| Compound | System | Method | Remark | Result |
|---|---|---|---|---|
| rutile TiO2 with 2 Y for Ti and 1 O vacancy in 8 formula units | lowest arrangement found, (101) film clamped to the lattice of RuO2, space group P1, the ideal rutile cell's axes, single domain at 0 K and fixed strain | DFT (PBEsol) | the same calculation in r2SCAN+rVV10 missed its lab check; the rutile cell is partly reconstructed; the cell is polar, so this may be a frozen ferroelectric's response; undoped rutile TiO2 comes out much too soft | average static dielectric constant 41.0; static dielectric constant ε_s normal to the film plane 49.0; zero-frequency relative permittivity along a 31.7; b-axis static dielectric constant 31.7; static ε_r along c 59.6 |
| Hf0.25Zr0.75O2:Ba (Pca2₁, 6.25% cation-site substitution, 3.12% of O sites vacant for charge balance) | stress-free, Zr23Hf7Ba2O62 SQS supercell, one configuration | DFT (PBEsol) | - | ε_r^S (static, mean) 26.2; static dielectric tensor component ε_11 at fixed strain, with 1 along the long axis a 23.6; ε_22(0), electronic plus ionic, at fixed strain 26.5; static relative permittivity ε_r along the polar c-axis at constant strain 28.4 |
| rutile TiO2 | (100) film at -2% biaxial strain, space group Pnnm, the ideal rutile cell's axes, single domain at 0 K and fixed strain | r²SCAN+rVV10 with PBEsol's Born charges and ε∞ | this method missed its lab check; undoped rutile TiO2 comes out much too soft | average static dielectric constant 181; static dielectric constant ε_s normal to the film plane 213; zero-frequency relative permittivity along a 213; b-axis static dielectric constant 130; static ε_r along c 200 |
| Ca-doped, O-deficient tetragonal ZrO2 (P42/nmc) with Ca on 3.12% of cation sites and compensating vacancies on 1.56% of O sites | stress-free, Zr31CaO63 SQS supercell, one configuration | r²SCAN+rVV10 | this method missed its lab check | ε_r^S (static, mean) 45.6; smallest principal value of ε_r^S (static) 19.8; intermediate principal value of the clamped static dielectric tensor 56.1; highest principal component of the static clamped-strain permittivity 60.8 |
| Pca2₁ HfO2 | (101)-oriented film, -2% biaxial strain | r2SCAN meta-GGA | not checked against measurements | ε_r^S (static, mean) 20.6; out-of-plane static relative permittivity of the film, strain-clamped 21.4; tr(ε_∞)/3 4.72; static dielectric tensor component ε_11 at fixed strain, with 1 along the long axis a 18.7; ε_22(0), electronic plus ionic, at fixed strain 21.3; static relative permittivity ε_r along the polar c-axis at constant strain 21.8 |
| Hf0.5Zr0.5O2:Ca (Pca2₁, 6.25% cation-site substitution, 3.12% of O sites vacant for charge balance) | (001) film, ε_xx = ε_yy = +2%, single SQS cell (Hf15Zr15Ca2O62) | r²SCAN+rVV10 | not checked against measurements | ε_r^S (static, mean) 24.9; out-of-plane static relative permittivity of the film, strain-clamped 26.6; tr(ε_∞)/3 4.75; static dielectric tensor component ε_11 at fixed strain, with 1 along the long axis a 21.3; ε_22(0), electronic plus ionic, at fixed strain 26.7; static relative permittivity ε_r along the polar c-axis at constant strain 26.6 |
| anatase TiO2 supercell of 8 formula units with 1 Ga and 1 Sb substituting for Ti | lowest-energy config. found, stress = 0, SG P-42m, ideal anatase axes, a ≤ b, single domain, const. strain, T = 0 K | DFT-LDA | the same calculation in r2SCAN+rVV10 missed its lab check | average static dielectric constant 31.1; zero-frequency relative permittivity along a 37.1; b-axis static dielectric constant 37.1; static ε_r along c 19.0 |
| monoclinic (P21/c) HfO2 with Ca on 3.12% of the cation sites and compensating vacancies on 1.56% of the O sites | clamped to the polar phase's (111) plane at 0% biaxial strain, in its own lowest orientation, one quasi-random Hf31CaO63 cell | r2SCAN meta-GGA | not checked against measurements; the monoclinic phase is strongly distorted | ε_r^S (static, mean) 25.6; static permittivity normal to the film at fixed strain, with its long axis at about 55° to the film's normal, its twofold axis at about 55° to the film's normal and the normal within its acute angle 20.3; tr(ε_∞)/3 4.47; smallest principal value of ε_r^S (static) 15.5; intermediate principal value of the clamped static dielectric tensor 22.6; highest principal component of the static clamped-strain permittivity 38.8 |
| Hf0.5Zr0.5O2:Gd (6.25 cat%) in the monoclinic P21/c phase with compensating V_O on 1.56% of sites | in-plane cell vectors of the polar phase's (001) plane scaled by -2% biaxial strain, own orientation of lowest energy, one special quasi-random Hf15Zr15Gd2O63 cell | DFT (PBEsol) | not checked against measurements | ε_r^S (static, mean) 18.2; static ε^S_33 in the film frame, long axis along the normal and twofold axis in the plane 15.9; tr(ε_∞)/3 5.08; smallest principal value of ε_r^S (static) 15.6; intermediate principal value of the clamped static dielectric tensor 19.1; highest principal component of the static clamped-strain permittivity 20.0 |
| HfO2:Sc (Pca2₁, 6.25% cation-site substitution, 1.56% of O sites vacant for charge balance) | (001) film, ε_xx = ε_yy = 0%, single SQS cell (Hf30Sc2O63) | r2SCAN meta-GGA | not checked against measurements | ε_r^S (static, mean) 21.4; out-of-plane static relative permittivity of the film, strain-clamped 22.3; tr(ε_∞)/3 4.67; static dielectric tensor component ε_11 at fixed strain, with 1 along the long axis a 19.0; ε_22(0), electronic plus ionic, at fixed strain 22.9; static relative permittivity ε_r along the polar c-axis at constant strain 22.3 |
| Al-doped rutile TiO2 with 1 Al replacing Ti and 1 interstitial Li per 8 formula units | lowest-energy ordering found, stress-free lattice, symmetry P1, ideal rutile axes chosen so that a ≤ b, single domain, mechanically clamped response at 0 K | r²SCAN+rVV10 with PBEsol's Born charges and ε∞ | this method missed its lab check; the cell is polar, so this may be a frozen ferroelectric's response; undoped rutile TiO2 comes out much too soft | average static dielectric constant 75.4; zero-frequency relative permittivity along a 54.5; b-axis static dielectric constant 70.6; static ε_r along c 101 |
| Be-doped, O-deficient tetragonal Hf0.5Zr0.5O2 (P42/nmc) with Be on 3.12% of cation sites and compensating vacancies on 1.56% of O sites | in-plane cell vectors of the polar phase's (111) plane scaled by +2% biaxial strain, own orientation of lowest energy, one special quasi-random Zr16Hf15BeO63 cell | r2SCAN meta-GGA | the same calculation in r2SCAN+rVV10 missed its lab check; the tetragonal cell is distorted, and is tetragonal only on average | ε_r^S (static, mean) 29.1; static κ normal to the film at fixed strain, fourfold axis about 55° off the film normal 25.4; smallest principal value of ε_r^S (static) 21.6; intermediate principal value of the clamped static dielectric tensor 28.4; highest principal component of the static clamped-strain permittivity 37.4 |
| (Y, Ta)-codoped t-ZrO2 (P42/nmc) with dopants on 3.12% and 3.12% of cation sites, respectively | stress-free, Zr30YTaO64 SQS supercell, one configuration | r²SCAN+rVV10 | this method missed its lab check; functionals disagree widely | ε_r^S (static, mean) 56.3; smallest principal value of ε_r^S (static) 19.3; intermediate principal value of the clamped static dielectric tensor 70.9; highest principal component of the static clamped-strain permittivity 78.6 |
| yttrium and gallium co-doped monoclinic ZrO2 (P21/c) on 6.25% and 6.25% of cation sites respectively, with 3.12% of O sites vacant for charge compensation | stress-free, Zr28Y2Ga2O62 SQS supercell, one configuration | DFT-LDA | - | ε_r^S (static, mean) 19.1; smallest principal value of ε_r^S (static) 16.5; intermediate principal value of the clamped static dielectric tensor 19.6; highest principal component of the static clamped-strain permittivity 21.2 |
| tetragonal (P42/nmc) ZrO2 doped with 12.5 at.% Ce (cation basis) | in-plane cell vectors of the polar phase's (111) plane scaled by 0% biaxial strain, own orientation of lowest energy, one special quasi-random Zr28Ce4O64 cell | DFT (PBEsol) | the same calculation in r2SCAN+rVV10 missed its lab check | ε_r^S (static, mean) 49.4; static κ normal to the film at fixed strain, fourfold axis about 55° off the film normal 48.4; smallest principal value of ε_r^S (static) 22.4; intermediate principal value of the clamped static dielectric tensor 61.3; highest principal component of the static clamped-strain permittivity 64.4 |
| Sc-substituted rutile TiO2 (8-f.u. supercell, 2 Sc_Ti, 1 oxygen vacancy) | coherent (101) epitaxy on MoO2, most stable of the configurations tested, P1, ideal rutile setting, single-domain state at 0 K, strain held fixed | DFT-LDA | the same calculation in r2SCAN+rVV10 missed its lab check; undoped rutile TiO2 comes out much too soft | average static dielectric constant 42.1; static dielectric constant ε_s normal to the film plane 36.5; zero-frequency relative permittivity along a 41.7; b-axis static dielectric constant 45.8; static ε_r along c 38.9 |